Computed values

## monoclinic Hf2TeS3Cl4 (Cm)
MACE-MPA-0 (machine-learned potential) results
remark: doubtful: it includes the strain energy of another functional's geometry
enthalpy of mixing ΔH_mix from the C2/m end members HfS2Cl2 and HfTe2Cl2: 14.88 meV per atom

## monoclinic Hf2Te3SCl4 (Cm)
MACE-MPA-0 (machine-learned potential) results
remark: doubtful: it includes the strain energy of another functional's geometry
enthalpy of mixing ΔH_mix from the C2/m end members HfS2Cl2 and HfTe2Cl2: 10.71 meV per atom